Calculated properties

1. TlGaSeTe, sheet, two layers, turned 180°, Te over a hollow: PBE+D3 (remark: doubtful) E_vac − EF 4.49 eV
2. WSSe, ultrathin sheet: HSE06 hybrid DFT calculated energy band gap 2.40 eV
3. TaNbN2 (Imm2), 3 + 3 superlattice: DFT-LDA (remark: doubtful: it includes the strain energy of another functional's geometry) ΔHf -1.75 eV per atom
4. Mg3In3Ge2 (Pm): r2SCAN+D3(BJ) average DOS within approximately ±0.4 eV of the Fermi level 0.342 states/eV per atom
5. ordered Mg₀.₅Zn₀.₅PbTe₂ (Cm, no. 8): PET-OMat-S (machine-learned potential) ΔHf -0.49 eV per atom
6. Sb2SeTe2, sheet, two layers, parallel, Te over Te: HSE06@PBE calculated energy band gap 0.61 eV
7. Ta₂CN (Pmm2, no. 25): r2SCAN+SOC calculated energy band gap 0.00 eV
8. ordered Sc₀.₅Al₀.₅N (P4/mmm, no. 123): DFT (PBE) average volume per atom 10.2 Å³ per atom
9. AsSI (Pnma, no. 62): PET-OMat-S+D3(BJ) (machine-learned potential) highest Γ-point phonon frequency of the simulation cell 364.9 cm-1
10. ordered In₀.₂₅Ga₀.₂₅Al₀.₅As₀.₂₅P₀.₅Sb₀.₂₅ (Pm, no. 6), superlattice period 3 + 3: DFT (PBEsol) average bond length from In to its 4 closest atoms 2.604 Å, average bond length from Ga to its 4 closest atoms 2.481 Å
11. KGeSb (P6₃mc, no. 186): DFT-LDA G_Hill 18.44 GPa, E_VRH 46.04 GPa, elastic stiffness coefficient c11 60.27 GPa, elastic stiffness coefficient c12 18.65 GPa, elastic stiffness coefficient c13 18.41 GPa, elastic stiffness coefficient c33 45.57 GPa
12. In₂GaAsPSb (Pm, no. 6), superlattice period 1 + 1: PET-OMat-S (machine-learned potential) G_Hill 23.03 GPa, E_VRH 59.43 GPa